Computed values

harmonic transition-state theory on RPBE//rev-vdW-DF2 predicts that the reaction hfac* + HI* → Hhfac* + I* on Rh(111) (Hhfac: hexafluoroacetylacetone (enol), hfac: hexafluoroacetylacetonate) has a log10 of the reverse reaction rate per site in s⁻¹ at unit coverages and 300 °C of -2.2.